crystal & space group & case & theory & remark & result \\
\hline
La2YAlO6 & R-3 & substitutional N impurity at the O site (N_{O}), dopant: N, 8.33% & PBE0@PBE & - & computed widest gap near the Fermi level 3.760 eV; computed gap between filled and empty levels 2.429 eV; net spin moment of the cell 1 μB; largest spin moment on one atom 0.262 μB \\
HfSe2 & P63/mmc & - & PBE+D3(BJ) & - & volume 24 Å³ per atom \\
Hf2Zr4CN5 & P3m1 & neutral C on the N site (C_{N}) (site 2 of 5), 36-atom supercell & DFT (PBE) & - & density of states within about 0.4 eV of the Fermi level 0.273 states/eV per atom \\
PbGeSi4 & P3m1 & neutral Si vacancy (site 1 of 4), 24-atom cell & r2SCAN meta-GGA & - & mean outward shift of the defect site's first shell of neighbours -0.220 Å; largest shift of a host atom 0.362 Å \\
InS & - & sheet & HSE06 hybrid DFT & - & ionization potential 6.9 eV \\
WSSe & P-3m1 & sheet, 3 layers & PBE+D3(BJ) & - & mean electron mass 0.55 electron masses \\
Cd4MgZn3Te8 & I-4m2 & - & PBE+rVV10L & doubtful: it includes the strain energy of another functional's geometry & energy of mixing from CdZnTe2 and CdMgTe2 in the P-4m2 structure 3.109 meV/atom \\
Hf3N4 & I-43d & neutral Hf vacancy (V_{Hf}), N-rich limit, 28-atom supercell & r2SCAN meta-GGA & - & defect formation energy 9.1 eV \\